* Sc2SiSe (R-3m), +1.5% uniaxial strain along [11-20]: HSE computed electronic band gap 0.0 eV
* PbSn₂Mg₂Te₅ (I4mm, #107): GGA-PBEsol computed electronic band gap 0.3 eV